Computed values

GGA-PBEsol predicts that a single Ru adatom on Mo(110) with Au in a quarter of its top layer (remark: not checked against measurements; the added element's arrangement is assumed) has an adatom migration barrier for hopping in the most favourable direction of 1.447 eV and an E_exch, barrier for swapping with a top-layer atom of 0.804 eV.
GGA-PBEsol gives a single W adatom on Ta(110) with Co in a quarter of its top layer (remark: not checked against measurements; the adatom is metastable, as it's lower once it enters or rearranges the surface; it may sink or react before it hops; the added element's arrangement is assumed) an adatom migration barrier for hopping in the most favourable direction of 2.209 eV and an E_exch, barrier for swapping with a top-layer atom of 0.093 eV.
RPBE predicts that an isolated Ir adatom on Cu(111) under 1.5% biaxial tensile strain (remark: not checked against measurements; functionals disagree on its spin) has an adatom migration barrier for hopping in the most favourable direction of 0.076 eV.
r2SCAN+rVV10 gives Ru adatom on Ru(0001), 3% biaxial compression (remark: not checked against measurements; functionals disagree on its spin) an adatom migration barrier for hopping in the most favourable direction of 0.315 eV.
r2SCAN+rVV10 predicts that a single Ru adatom on fcc Co(100) (remark: this method missed its lab check on barriers) has an adatom migration barrier for hopping in the most favourable direction of 0.760 eV and an E_exch, barrier for swapping with a top-layer atom of 1.704 eV.
RPBE gives a single Re adatom on W(211) (remark: the same calculation in r2SCAN+rVV10 missed its lab check on barriers) an adatom migration barrier for hopping in the most favourable direction of 0.882 eV.
RPBE gives Co_1 on Ir(111) (remark: the same calculation in r2SCAN+rVV10 missed its lab check on barriers) an adatom migration barrier for hopping in the most favourable direction of 0.217 eV.
RPBE predicts that a lone Ag adatom on TiN(111) with O filling all the sites that the next N layer would occupy (remark: the same calculation in r2SCAN+rVV10 missed its lab check on barriers; an idealized termination) has an adatom migration barrier for hopping in the most favourable direction of 0.031 eV.